With r2SCAN+rVV10, we obtain for (Na, B)-codoped w-ZnO with Na on 16.7% and B on 16.7% of cation sites (stress-free, one quasi-random Zn32Na8B8O48 cell, single domain) (remark: not checked against measurements) a piezoelectric constant e33 of 1.33 C/m², a piezoelectric constant e31 of -0.25 C/m², a piezoelectric constant e15 of -0.35 C/m² and a piezoelectric constant e31,f of a clamped film of -0.90 C/m².

With r2SCAN+rVV10, we obtain for Hf₀.₅Zr₀.₅O₂:Ag (Pca2₁, 6.25% cation-site substitution, 4.69% of O sites vacant for charge balance) (stress-free, one quasi-random Hf15Zr15Ag2O61 cell, single domain, axis 1 the long one and 3 along the polarization as counted from fluorite) (remark: not checked against measurements; functionals disagree widely) a piezoelectric constant e33 of -0.53 C/m².

With r2SCAN, we obtain for polar orthorhombic HfO₂ whose cation sites are 12.5% La and 6.25% Si, with 3.12% of the O sites vacant to compensate (stress-free, one quasi-random Hf26La4Si2O62 cell, single domain, axis 1 the long one and 3 along the polarization as counted from fluorite) (remark: not checked against measurements) a piezoelectric constant e33 of -0.61 C/m², a piezoelectric constant e31 of -0.95 C/m², a piezoelectric constant e32 of -0.43 C/m², a piezoelectric constant e15 of 0.37 C/m² and a piezoelectric constant e24 of 1.28 C/m².

Calculations on wurtzite GaN with Zn on 12.5% of the cation sites and Ge on 12.5% of the cation sites (stress-free, one quasi-random Ga36Zn6Ge6N48 cell, single domain) with r2SCAN (remark: not checked against measurements) yield a piezoelectric constant e33 of 0.65 C/m², a piezoelectric constant e31 of -0.39 C/m², a piezoelectric constant e15 of -0.27 C/m² and a piezoelectric constant e31,f of a clamped film of -0.56 C/m².

Calculations on Hf₀.₂₅Zr₀.₇₅O₂:Ti (Pca2₁, Ti on 3.12% of cation sites) (stress-free, one quasi-random Zr24Hf7TiO64 cell, single domain, axis 1 the long one and 3 along the polarization as counted from fluorite) with r2SCAN (remark: not checked against measurements) yield a piezoelectric constant e33 of -1.69 C/m², a piezoelectric constant e31 of -2.52 C/m², a piezoelectric constant e32 of -2.11 C/m², a piezoelectric constant e15 of -0.44 C/m² and a piezoelectric constant e24 of 0.67 C/m².

Calculations on HfO₂:Tm (Pca2₁, 6.25% cation-site substitution, 1.56% of O sites vacant for charge balance) (stress-free, one quasi-random Hf30Tm2O63 cell, single domain, axis 1 the long one and 3 along the polarization as counted from fluorite) with r2SCAN (remark: not checked against measurements) yield a piezoelectric constant e33 of -1.18 C/m², a piezoelectric constant e31 of -1.58 C/m², a piezoelectric constant e32 of -1.37 C/m², a piezoelectric constant e15 of -0.24 C/m² and a piezoelectric constant e24 of 0.60 C/m².

With r2SCAN, we obtain for wurtzite Zn0.67Mg0.33O with Sc on 8.33% of the cation sites and compensating vacancies on 4.17% of the cation sites (stress-free, one quasi-random Zn26Mg16Sc4O48 cell, single domain) (remark: not checked against measurements; functionals disagree widely) a piezoelectric constant e33 of 2.11 C/m².